Computed values

* gas-phase dissociative ionization e⁻ + CoCp(N2) → CoCp + N2⁺ + 2 e⁻: ωB97M-V//ωB97X-D3(BJ) (remark: not checked against measurements) thermochemical reaction threshold ΔE(0 K) 16.82 eV
* N(CH3)2 group transfer from adsorbed Al(N(CH3)2)Br2 to the Al-terminated Al3Ti(110) surface leaving adsorbed AlBr2: rev-vdW-DF2 length of the breaking Al-N bond in the transition state 3.13 Å, modulus of the imaginary harmonic frequency of the transition structure on a rigid slab 115 cm-1, net Bader charge of the adsorbate at the transition state -1.45 e, ZPE correction to Ea,fwd -0.05 eV
* 0.5 ML O(3-fold hollow)/Mo(110)-(2×1), C atom (bonded to 3 H and In; C-In 2.22 Å) of intact adsorbed InMe3, surface coverage 0.89 nm⁻²: RPBE ΔSCF on r2SCAN+rVV10 geometries (remark: not checked against measurements; at best metastable, as a reacted form is lower) C 1s core-level shift (CLS) referenced to C with 3 H and one In as bonded neighbors in the free TMIn molecule, corrected by adding the work function of the adsorbate-free surface -1.69 eV
* alpha-AlF3, lanthanum at the aluminum position: DD-RSH-CAM (remark: a further charge may be stable; the carriers may be the host's own; a charge may not be stable) highest stable charge state 2 e
* the reaction CH3OH* → CH2OH* + H* on Al-terminated RuAl(100): RPBE//rev-vdW-DF2 reaction barrier measured from the adsorbed reactant 1.59 eV, transition-state energy relative to the gas-phase reactant 1.29 eV
* Al (space group No. 225), Ta_Al at the (111) intrinsic stacking fault: r2SCAN (VASP) QTAIM charge of Ta in the site adjacent to the fault plane -0.8 e, minimum Ta–Al separation for the site nearest the fault plane 2.799 Å, off-center displacement of Ta at the site closest to the fault plane 0.08 Å, Bader charge on Ta in the bulk-like region far from the fault -0.9 e, shortest nearest-neighbour distance d(Ta–Al) at a site remote from the fault 2.812 Å, off-center displacement of Ta far from the fault 0.00 Å
* amorphous Si3N4 with 4.3 NH2 and 4.3 NH per nm², tetrakis(dimethylamido)hafnium adsorbed on a full inhibitor layer of pivalic acid (bound by tBuCOOH + NH2* → C5H9O2* + NH3; 3.4 per nm²), 1.16 nm² cell: HSE06-D3(BJ)//r2SCAN+rVV10 (remark: not checked against measurements; one patch of a glass that a learned potential made; the slab has a lower form) molecular E_ads, negative for exothermic adsorption -0.67 eV
* gadolinium and tantalum co-doped HfO2, antipolar orthorhombic phase (Pbca), at 12.5% and 12.5% of cation sites, respectively, fully relaxed Hf24Gd4Ta4O64 supercell, one special quasi-random structure: DFT-r2SCAN (remark: not checked against measurements; 4f levels left out) calculated band gap Eg (counting any defect levels) 3.91 eV
* P21/c ZrO2 co-doped with 6.25% Al and 3.12% Ce on the cation sublattice, charge-compensated by vacancies on 1.56% of O sites, fully relaxed Zr29Al2CeO63 supercell, one special quasi-random structure: DFT-PBEsol ⟨ε^S⟩, static relative permittivity 21.3, smallest principal static relative permittivity, strain-clamped 18.2, middle principal static relative permittivity at fixed strain 22.7, ε_max^S (static, largest principal value) 23.2
* B-substituted wurtzite Al0.75Sc0.25N (8.33% cation-site substitution), (0001) monodomain film, in-plane biaxial strain -1%, a single quasi-random Al32Sc12B4N48 configuration: DFT (LDA) (remark: not checked against measurements) second-order elastic constant C11 305 GPa, second-order elastic constant C12 150 GPa, second-order elastic constant C13 128 GPa, second-order elastic constant C33 250 GPa, second-order elastic constant C44 91 GPa
* gaseous Mo(C6H6)(CO), name: (benzene)(carbonyl)molybdenum: ωB97M-V//ωB97X-D3(BJ) Mo 4d contribution to the orbital from which the electron is removed in vertical ionisation 80 %, C 2p contribution to the orbital from which the electron is removed in vertical ionisation 12 %, RMS radius of the orbital vacated by vertical ionization 1.6 Å
* heavily chlorine-doped β-Ga2O3 (C2/m) with dopants occupying 5.56% of the oxygen sites (3.2×10²¹ atoms/cm³), periodic array of neutral dopants, site beside 3 Ga (1 of them tetrahedral), at the undoped r2SCAN lattice, no spin-orbit coupling: TASK on r2SCAN geometries (remark: not checked against measurements) EF − EC (undoped host with the same number of electrons in jellium) 1.837 eV
* *CH3CH(CH3)OH → *CH3CH(CH2)OH + *H over Co(0001): rev-vdW-DF2 length of the breaking C-H bond in the transition state 1.54 Å, modulus of the imaginary harmonic frequency of the transition structure on a rigid slab 923 cm-1, net Bader charge of the adsorbate at the transition state -0.22 e, ZPE correction to Ea,fwd -0.15 eV
* OSG (SiCOH) with one methyl group per Si atom (modeled as Si22C22O33H66), reaction Si-O + HCl → Si-Cl + H-O of one molecule with one Si-O bond, at one 1.64 Å bond picked for a low transition state, with the attacked Si bonded to O at 1.62, O at 1.64, O at 1.65 and C at 1.84 Å, and the leaving O to 2 Si at an angle of 127° to the bond: r2SCAN+rVV10 (remark: the glass is a bond-switching model; rough, as the saddle's unstable mode wasn't resolved) transition-state ΔZPE with respect to the free molecule and the bare glass 0.11 eV
* Ba2N (space group No. 166), cell and coordinates from the r²SCAN meta-GGA: DFT-PBEsol (remark: without dispersion, so weakly bound layers or chains may lie too far apart) mean Fermi velocity vF 3.06 ×10⁵ m/s
* gaseous TiCl(NH2)3, name: triamidochlorotitanium: ωB97M-V without VV10//ωB97X-D3(BJ) μ 2.89 D